Calculated properties

| Crystal | Symmetry | Case | Method | Remark | ⁶⁹Ga principal hyperfine coupling constant (smallest in magnitude) [MHz] | Intermediate-magnitude principal value of the ⁶⁹Ga hyperfine tensor [MHz] | ⁶⁹Ga A-tensor eigenvalue of largest magnitude [MHz] |
|---|---|---|---|---|---|---|---|
| wurtzite GaN | P6_3mc | Co on the Ga site (CoGa), charge -1, spin 3/2, about C3v symmetry, nucleus: Ga with 4 N at 1.95 to 1.97 Å, 5.17 Å from the atom with the most spin | DFT-HSE06 | the isotropic part lacks core polarization | -0.60 | -1.03 | -1.03 |